First-principles data

compound	symmetry	system	method	remark	result
trigonal IrLiRb<sub>2</sub>H<sub>6</sub> (11-20) surface	P-3m1	11.8 Å thick	WC	-	electron affinity (EA) 1.65 eV
tetragonal Pt<sub>8</sub>Ir (100) surface	I4/mmm	8.3 Å thick	r2SCAN	-	surface energy per unit area 2.11 J/m^2
orthorhombic AuK<sub>2</sub>Sb	Cmcm	V<sub>Sb</sub><sup>0</sup> center, pure-element reservoirs, 32-atom supercell	N12	doubtful: it includes the strain energy of another functional's geometry	E<sub>f</sub> 2.46 eV
tetragonal AgAuIn<sub>3</sub>Ni	I4/mmm	-	PET-OMat-S (machine-learned potential)	doubtful: the cell and its end members may not have kept one structure	energy of mixing ΔE<sub>mix</sub> (reference states: NiAu<sub>4</sub>Ag and NiIn<sub>4</sub>Ag, both in space group P4/mmm) -30.05 meV/atom